Simulation summary

Formula	Space group	System	Method	Result
ordered AlSe₀.₅S₀.₅	P3m1	+1.6% isotropic strain within the (0001) plane	GW (G0W0 from PBE)	computed bandgap 2.13 eV
InFe₂GaO₆	P3̄m1	-	MACE-MPA-0 (machine-learned potential)	volume per atom 11.7 A^3/atom